DFT results

Compound; Space group; Case; Theory; Lowest Γ-point phonon frequency excluding acoustic modes (imaginary reported as negative) [cm^-1]
hexagonal LiMg; P-6m2, No. 187; (10-10) in-plane biaxial strain of -1.5%; PBE; 141.8